crystal & space group & theory & remark & result \\
\hline
La$_{2}$Y$_{2}$O & P4/mmm, #123 & r2SCAN+rVV10 & - & imaginary part of the interband dielectric function at 3 eV 8.6; imaginary part of the interband dielectric function at 5 eV 3.9 \\
Ca$_{2}$SnSe$_{3}$ & Immm, #71 & r2SCAN+rVV10 & - & energy above the ground-state hull 39 meV/atom; energy of cohesion 4.35 eV per atom; calculated density 4.57 g/cm^3; ΔE$_{f}$ with SOC -1.673 eV per atom \\
monoclinic Co$_{4}$Al$_{13}$ & C2/m, #12 & r2SCAN meta-GGA & - & Bader partial charge averaged over Co sites -4.59 e; Bader partial charge averaged over Al sites 1.41 e \\
BiMnO$_{4}$ & P2/c, #13 & r2SCAN+U & - & density-of-states mass of conduction electrons 2.8 m_0; CB effective density of states at 300 K 1.2e+20 cm^-3; energy difference from the first conduction band to the next with the same spin 0.04 eV; effective mass of a hole (m*$_{h}$) 3.0 m_0; m$_{dh}$* 5.9 m_0; effective density of states for holes at T = 300 K 3.6e+20 cm^-3 \\
MgAm$_{6}$WO$_{12}$ & R$\bar{3}$, #148 & r2SCAN+U & - & minimum W–O interatomic distance 2.01 Å; minimum Mg–O interatomic distance 2.12 Å; minimum Am–O interatomic distance 2.30 Å \\
BaGaAsF & P4/nmm, #129 & r2SCAN meta-GGA & metallic, and in good metals electrons carry most of the heat & Pugh's ductility index (B/G) 3.06; longitudinal wave speed c$_{L}$ 3.48 km/s; v$_{t}$ 1.66 km/s; v$_{m}$ 1.87 km/s; θ$_{Debye}$ 197 K; minimum lattice contribution to the thermal conductivity 0.48 W/m·K \\
La$_{2}$Ti$_{3}$VO$_{10}$ & C222, #21 & r2SCAN+U & - & average QTAIM atomic volume of La 17.5 Å³; average QTAIM atomic volume of Ti 6.9 Å³; average QTAIM atomic volume of V 8.7 Å³; average QTAIM atomic volume of O 12.6 Å³ \\
Ba$_{2}$SrB$_{6}$O$_{12}$ & R$\bar{3}$c, #167 & r2SCAN shifted to the HSE06 gap & - & refractive index for 589 nm light polarised normal to the c axis 1.67; index of refraction for c-polarized light (589 nm) 1.58 \\
LiFe(AsO4)(OH) & P-1 & r2SCAN+U & - & K$_{0}$ 82 GPa \\
CaCu$_{2}$Al$_{4}$ & Pnma, #62 & r2SCAN meta-GGA & - & formation enthalpy -0.30 eV per atom \\
CuOsCl$_{6}$ & C2/m, #12 & r2SCAN+rVV10 & - & electron m* (∥ c) 1.1 m_0; electron effective mass along b 15 m_0 \\
Ag$_{3}$Co$_{2}$Br$_{8}$ & C2/m, #12 & r2SCAN+U+rVV10 & - & formation enthalpy -0.47 eV per atom \\